Simulation summary

Sr3AgN (space group Pm-3m) by r2SCAN+rVV10 => intraband plasma frequency 3.36 eV, square root of the mean-square Fermi velocity 4.81 ×10⁵ m/s, ρ_0λ product 22.4 ×10⁻¹⁶ Ω m²
Sc4Cu2AgAl (space group R-3m) by DFT (r2SCAN) => intraband plasma frequency 3.95 eV, square root of the mean-square Fermi velocity 4.05 ×10⁵ m/s, ρ_0λ product 13.3 ×10⁻¹⁶ Ω m², lowest plasma frequency ω_p 3.38 eV, maximum plasma energy ħω_p 4.20 eV, product of resistivity and electron mean free path along the most favourable axis 11.8 ×10⁻¹⁶ Ω m²
Mg6ZnGa2 (space group Immm) by DFT (r2SCAN) => intraband plasma frequency 5.16 eV, square root of the mean-square Fermi velocity 7.38 ×10⁵ m/s, ρ_0λ product 14.6 ×10⁻¹⁶ Ω m², lowest plasma frequency ω_p 4.87 eV, maximum plasma energy ħω_p 5.68 eV, product of resistivity and electron mean free path along the most favourable axis 12.0 ×10⁻¹⁶ Ω m²
Mn3Be2Si4 (space group C2/c) by DFT (r2SCAN) => intraband plasma frequency 0.79 eV, square root of the mean-square Fermi velocity 1.31 ×10⁵ m/s, ρ_0λ product 115 ×10⁻¹⁶ Ω m², lowest plasma frequency ω_p 0.63 eV, maximum plasma energy ħω_p 0.95 eV, product of resistivity and electron mean free path along the most favourable axis 86.6 ×10⁻¹⁶ Ω m²
TaMo4S10 (space group P1) by r2SCAN+rVV10 => intraband plasma frequency 1.82 eV, square root of the mean-square Fermi velocity 3.05 ×10⁵ m/s, ρ_0λ product 51.5 ×10⁻¹⁶ Ω m², lowest plasma frequency ω_p 1.44 eV, maximum plasma energy ħω_p 2.29 eV, product of resistivity and electron mean free path along the most favourable axis 33.0 ×10⁻¹⁶ Ω m²
Ca3TiNb3N8 (space group R-3m) by DFT (r2SCAN) => intraband plasma frequency 2.99 eV, square root of the mean-square Fermi velocity 5.05 ×10⁵ m/s, ρ_0λ product 28.0 ×10⁻¹⁶ Ω m², lowest plasma frequency ω_p 2.72 eV, maximum plasma energy ħω_p 3.11 eV, product of resistivity and electron mean free path along the most favourable axis 26.5 ×10⁻¹⁶ Ω m²
Sr2ZnGe2Si (space group P63/mmc) by DFT (r2SCAN) => intraband plasma frequency 1.10 eV, square root of the mean-square Fermi velocity 3.90 ×10⁵ m/s, ρ_0λ product 178 ×10⁻¹⁶ Ω m², lowest plasma frequency ω_p 0.79 eV, maximum plasma energy ħω_p 1.23 eV, product of resistivity and electron mean free path along the most favourable axis 149 ×10⁻¹⁶ Ω m²
ZrTiSbP (space group P63mc) by DFT (r2SCAN) => intraband plasma frequency 2.30 eV, square root of the mean-square Fermi velocity 3.74 ×10⁵ m/s, ρ_0λ product 37.8 ×10⁻¹⁶ Ω m², lowest plasma frequency ω_p 2.18 eV, maximum plasma energy ħω_p 2.36 eV, product of resistivity and electron mean free path along the most favourable axis 34.7 ×10⁻¹⁶ Ω m²
Ba2Ga2Al (space group C2/m) by DFT (r2SCAN) => intraband plasma frequency 1.79 eV, square root of the mean-square Fermi velocity 2.89 ×10⁵ m/s, ρ_0λ product 47.4 ×10⁻¹⁶ Ω m², lowest plasma frequency ω_p 1.58 eV, maximum plasma energy ħω_p 2.11 eV, product of resistivity and electron mean free path along the most favourable axis 37.5 ×10⁻¹⁶ Ω m²
Mg14ZnAl (space group P4/mmm) by DFT (r2SCAN) => intraband plasma frequency 7.00 eV, square root of the mean-square Fermi velocity 10.2 ×10⁵ m/s, ρ_0λ product 10.7 ×10⁻¹⁶ Ω m², lowest plasma frequency ω_p 6.89 eV, maximum plasma energy ħω_p 7.20 eV, product of resistivity and electron mean free path along the most favourable axis 10.2 ×10⁻¹⁶ Ω m²
VNiPt (space group Pmmm) by DFT (r2SCAN) => intraband plasma frequency 4.74 eV, square root of the mean-square Fermi velocity 3.83 ×10⁵ m/s, ρ_0λ product 8.86 ×10⁻¹⁶ Ω m², lowest plasma frequency ω_p 2.41 eV, maximum plasma energy ħω_p 6.25 eV, product of resistivity and electron mean free path along the most favourable axis 5.20 ×10⁻¹⁶ Ω m²
BiSc4Te2Se (space group P2/m) by DFT (r2SCAN) => intraband plasma frequency 3.04 eV, square root of the mean-square Fermi velocity 3.88 ×10⁵ m/s, ρ_0λ product 22.0 ×10⁻¹⁶ Ω m², lowest plasma frequency ω_p 2.58 eV, maximum plasma energy ħω_p 3.39 eV, product of resistivity and electron mean free path along the most favourable axis 18.0 ×10⁻¹⁶ Ω m²
Sc2Zn4Al3 (space group Cmce) by DFT (r2SCAN) => intraband plasma frequency 3.90 eV, square root of the mean-square Fermi velocity 4.09 ×10⁵ m/s, ρ_0λ product 14.5 ×10⁻¹⁶ Ω m², lowest plasma frequency ω_p 2.98 eV, maximum plasma energy ħω_p 4.66 eV, product of resistivity and electron mean free path along the most favourable axis 10.4 ×10⁻¹⁶ Ω m²
TiVW14 (space group Cmmm) by DFT (r2SCAN) => intraband plasma frequency 5.85 eV, square root of the mean-square Fermi velocity 7.49 ×10⁵ m/s, ρ_0λ product 12.0 ×10⁻¹⁶ Ω m², lowest plasma frequency ω_p 5.76 eV, maximum plasma energy ħω_p 5.90 eV, product of resistivity and electron mean free path along the most favourable axis 11.7 ×10⁻¹⁶ Ω m²
YHfPt (space group P4/nmm) by DFT (r2SCAN) => intraband plasma frequency 3.31 eV, square root of the mean-square Fermi velocity 3.20 ×10⁵ m/s, ρ_0λ product 15.4 ×10⁻¹⁶ Ω m², lowest plasma frequency ω_p 3.00 eV, maximum plasma energy ħω_p 3.46 eV, product of resistivity and electron mean free path along the most favourable axis 15.1 ×10⁻¹⁶ Ω m²
HfNbSb (space group Pmmn) by DFT (r2SCAN) => intraband plasma frequency 2.54 eV, square root of the mean-square Fermi velocity 3.68 ×10⁵ m/s, ρ_0λ product 30.7 ×10⁻¹⁶ Ω m², lowest plasma frequency ω_p 2.02 eV, maximum plasma energy ħω_p 2.85 eV, product of resistivity and electron mean free path along the most favourable axis 24.7 ×10⁻¹⁶ Ω m²
Ba2PtZn2 (space group C2/m) by DFT (r2SCAN) => intraband plasma frequency 2.77 eV, square root of the mean-square Fermi velocity 4.02 ×10⁵ m/s, ρ_0λ product 27.8 ×10⁻¹⁶ Ω m², lowest plasma frequency ω_p 2.47 eV, maximum plasma energy ħω_p 3.13 eV, product of resistivity and electron mean free path along the most favourable axis 22.9 ×10⁻¹⁶ Ω m²
Sc5Ir6Ga (space group Immm) by DFT (r2SCAN) => intraband plasma frequency 1.98 eV, square root of the mean-square Fermi velocity 4.97 ×10⁵ m/s, ρ_0λ product 66.4 ×10⁻¹⁶ Ω m², lowest plasma frequency ω_p 1.85 eV, maximum plasma energy ħω_p 2.06 eV, product of resistivity and electron mean free path along the most favourable axis 64.1 ×10⁻¹⁶ Ω m²
YMnAl4 (space group Pmma) by DFT (r2SCAN) => intraband plasma frequency 2.84 eV, square root of the mean-square Fermi velocity 4.17 ×10⁵ m/s, ρ_0λ product 29.0 ×10⁻¹⁶ Ω m², lowest plasma frequency ω_p 2.69 eV, maximum plasma energy ħω_p 2.97 eV, product of resistivity and electron mean free path along the most favourable axis 26.8 ×10⁻¹⁶ Ω m²
TiFe4Au (space group F-43m) by DFT (r2SCAN) => intraband plasma frequency 3.42 eV, square root of the mean-square Fermi velocity 3.74 ×10⁵ m/s, ρ_0λ product 20.7 ×10⁻¹⁶ Ω m², degree of spin polarization of the current 63 %
CaYSi3 (space group Cmcm) by DFT (r2SCAN) => intraband plasma frequency 3.67 eV, square root of the mean-square Fermi velocity 4.54 ×10⁵ m/s, ρ_0λ product 17.8 ×10⁻¹⁶ Ω m², lowest plasma frequency ω_p 3.11 eV, maximum plasma energy ħω_p 4.56 eV, product of resistivity and electron mean free path along the most favourable axis 12.2 ×10⁻¹⁶ Ω m²
MnNi4Si (space group C2/m) by DFT (r2SCAN) => intraband plasma frequency 3.12 eV, square root of the mean-square Fermi velocity 2.94 ×10⁵ m/s, ρ_0λ product 16.3 ×10⁻¹⁶ Ω m², lowest plasma frequency ω_p 2.32 eV, maximum plasma energy ħω_p 3.55 eV, product of resistivity and electron mean free path along the most favourable axis 12.7 ×10⁻¹⁶ Ω m²
Y8GaGe3Te4 (space group R-3m) by r2SCAN+rVV10 => intraband plasma frequency 1.89 eV, square root of the mean-square Fermi velocity 2.98 ×10⁵ m/s, ρ_0λ product 44.0 ×10⁻¹⁶ Ω m², lowest plasma frequency ω_p 1.46 eV, maximum plasma energy ħω_p 2.08 eV, product of resistivity and electron mean free path along the most favourable axis 36.9 ×10⁻¹⁶ Ω m²
Sc5ZnIn4 (space group P4/mmm) by DFT (r2SCAN) => intraband plasma frequency 3.16 eV, square root of the mean-square Fermi velocity 4.09 ×10⁵ m/s, ρ_0λ product 25.2 ×10⁻¹⁶ Ω m², lowest plasma frequency ω_p 1.22 eV, maximum plasma energy ħω_p 3.77 eV, product of resistivity and electron mean free path along the most favourable axis 18.0 ×10⁻¹⁶ Ω m²
Sc6Pd5 (space group Cmmm) by DFT (r2SCAN) => intraband plasma frequency 4.17 eV, square root of the mean-square Fermi velocity 4.76 ×10⁵ m/s, ρ_0λ product 14.3 ×10⁻¹⁶ Ω m², lowest plasma frequency ω_p 3.78 eV, maximum plasma energy ħω_p 4.56 eV, product of resistivity and electron mean free path along the most favourable axis 12.0 ×10⁻¹⁶ Ω m²
Ba3Au4In4 (space group I-43m) by DFT (r2SCAN) => intraband plasma frequency 2.91 eV, square root of the mean-square Fermi velocity 3.05 ×10⁵ m/s, ρ_0λ product 20.7 ×10⁻¹⁶ Ω m²
Ti3PdZn2 (space group P4mm) by DFT (r2SCAN) => intraband plasma frequency 2.59 eV, square root of the mean-square Fermi velocity 2.74 ×10⁵ m/s, ρ_0λ product 21.3 ×10⁻¹⁶ Ω m², lowest plasma frequency ω_p 0.96 eV, maximum plasma energy ħω_p 3.10 eV, product of resistivity and electron mean free path along the most favourable axis 15.1 ×10⁻¹⁶ Ω m²
Y3RhIr2In3 (space group P-62m) by DFT (r2SCAN) => intraband plasma frequency 3.27 eV, square root of the mean-square Fermi velocity 3.89 ×10⁵ m/s, ρ_0λ product 19.4 ×10⁻¹⁶ Ω m², lowest plasma frequency ω_p 2.69 eV, maximum plasma energy ħω_p 4.20 eV, product of resistivity and electron mean free path along the most favourable axis 11.6 ×10⁻¹⁶ Ω m²
Sc3CuC4 (space group Immm) by DFT (r2SCAN) => intraband plasma frequency 3.16 eV, square root of the mean-square Fermi velocity 3.84 ×10⁵ m/s, ρ_0λ product 20.2 ×10⁻¹⁶ Ω m², lowest plasma frequency ω_p 2.33 eV, maximum plasma energy ħω_p 3.81 eV, product of resistivity and electron mean free path along the most favourable axis 14.0 ×10⁻¹⁶ Ω m²
La2Rh3PdGa4 (space group P-4m2) by DFT (r2SCAN) => intraband plasma frequency 3.88 eV, square root of the mean-square Fermi velocity 4.53 ×10⁵ m/s, ρ_0λ product 15.6 ×10⁻¹⁶ Ω m², lowest plasma frequency ω_p 2.88 eV, maximum plasma energy ħω_p 4.29 eV, product of resistivity and electron mean free path along the most favourable axis 12.6 ×10⁻¹⁶ Ω m²
La3Ga2Si3 (space group Cmcm) by DFT (r2SCAN) => intraband plasma frequency 2.22 eV, square root of the mean-square Fermi velocity 3.16 ×10⁵ m/s, ρ_0λ product 34.9 ×10⁻¹⁶ Ω m², lowest plasma frequency ω_p 1.90 eV, maximum plasma energy ħω_p 2.48 eV, product of resistivity and electron mean free path along the most favourable axis 28.5 ×10⁻¹⁶ Ω m²
Ba7Pd2In2 (space group Cmmm) by DFT (r2SCAN) => intraband plasma frequency 2.10 eV, square root of the mean-square Fermi velocity 2.82 ×10⁵ m/s, ρ_0λ product 33.4 ×10⁻¹⁶ Ω m², lowest plasma frequency ω_p 1.79 eV, maximum plasma energy ħω_p 2.40 eV, product of resistivity and electron mean free path along the most favourable axis 27.2 ×10⁻¹⁶ Ω m²